Computed values

When sulfur diffusing along a symmetric Σ3 (111)[1-10] tilt boundary in FCC iridium is calculated with DFT (r2SCAN) (remark: this method missed its lab check), the ΔE_sub of S relative to the most stable S state there is 0.00 eV and the energy of the S_Ir–v_Ir pair above the most favourable S configuration there is 0.32 eV.
We ran PBEsol on HSE06 geometries on a Ti–F defect pair (Ti_Hf–F_O) in polar orthorhombic HfO2 (Pca21, orthorhombic) (charge 0, spin 1/2, on the O site with 3 Hf at a mean 2.10 Å, about C1 symmetry, nucleus: Ti with 6 O at 2.04 to 2.39 Å and 1 F at 2.15 Å, part of the defect and with the most spin) (remark: the electron may be partly the host's own) and found that its spin density integrated over the atom's Voronoi cell is 0.853 electrons.
We ran rev-vdW-DF2 on a bilayer of MoSiGeN4 (N-Si-N-Mo-N-Ge-N from the bottom) in AbBcBbA CbBaBbC stacking (registry given bottom first, anions in caps) (remark: not checked against measurements) and found that its absolute VBM position (referenced to the vacuum above) is -5.948 eV and its energy of the conduction band bottom with the top-side vacuum level set to zero is -5.097 eV.
When an O atom (bonded to 1 Si at 1.57 Å and 1 Al at 1.90 Å with an angle of 151°; bonded to the added Si; 0.4 Å into the amorphous Al2O3 from the interface) at a Ga dangling bond (backed by two As and one O) with Si in place of the Ga (charge +2; 0.9 Å into the In0.5Ga0.5As from the interface) in a stack of Al2O3 film on a cation-terminated (001) In0.5Ga0.5As substrate is calculated with HSE06 ΔSCF (remark: atoms' shifts narrowly missed their lab check; one small model of the interface; the alloy is an ordered stand-in; includes a wider rearrangement of the stack; the defect has rebonded away from its first site), the O 1s binding energy shift relative to the average inside the defect-free amorphous Al2O3 is 0.53 eV.